DFT results

With r²SCAN+rVV10 with HSE06 band edges, we obtain for a Zn dopant on a Mg site in zinc-blende magnesium selenide in No. 216 a zero-phonon transition energy for electron capture by the q = +1 defect of 3.48 eV, a relaxation energy E_rel (electron capture, initial charge +1) of 0.50 eV, a mean energy of the phonons coupled to electron capture by a center of charge +1 of 29 meV, a lower bound on the Huang–Rhys factor S for electron capture in charge state +1 of 17.3, a classical barrier height E_b for radiationless electron capture at defect charge +1 of 4.38 eV and a PL band maximum ħω_max for radiative capture of a CBM electron in charge state +1 of 2.97 eV.
With r²SCAN+rVV10 with HSE06 band edges, we obtain for the Sc self-interstitial in trigonal Sc2CF2 in No. 164 (remark: further charges may be stable) a ZPL energy for hole capture by the +2 charge state of 1.13 eV, a relaxation energy E_rel (hole capture, initial charge +2) of 0.44 eV, a mean phonon energy ħω for hole capture at q = +2 of 52 meV, a Huang–Rhys factor (lower bound) for hole capture in the +2 charge state of 8.4, a classical barrier ΔE_b for non-radiative hole capture in the +2 charge state of 0.27 eV and a peak photon energy emitted if hole capture by the +2 charge state is radiative of 0.69 eV.